Calculated properties

Cu6SnWS8 (F-43m) / PET-MAD-S 1.6 (machine-learned potential) / formation energy from the elements -0.51 eV/atom
scandium(III) selenide (P2_1/m) / SCAN (remark: doubtful: it includes the strain energy of another functional's geometry) / formation energy from the elements -1.90 eV/atom
KScZr2O6 (Imm2) / revTPSS (remark: doubtful: it includes the strain energy of another functional's geometry) / formation energy from the elements -3.12 eV/atom
BaSnTe2 (R-3m) / DFT (r2SCAN) / formation energy from the elements -1.12 eV/atom
CaInP (P3m1) / N12 / formation energy from the elements -0.52 eV/atom
MgCdZn2O4 (Cmmm) / hybrid DFT (HSE06) / formation energy from the elements -1.64 eV/atom
HPbSI (C2/m) / r2SCAN+rVV10 / formation energy from the elements -0.64 eV/atom
Mg2CuInSe4 (Cm) / SG4 / formation energy from the elements -0.73 eV/atom
KZrPO5 (C2/c) / SevenNet-l3i5 (machine-learned potential) / formation energy from the elements -2.67 eV/atom
SnSi5 (I-4m2) / DFT-LDA / formation energy from the elements 0.09 eV/atom
KNaCdSe2 (I-4m2) / DFT-LDA (remark: doubtful: it includes the strain energy of another functional's geometry) / formation energy from the elements -0.88 eV/atom
V6SnSb (Pm-3) / PET-OMat-S (machine-learned potential) / formation energy from the elements -0.14 eV/atom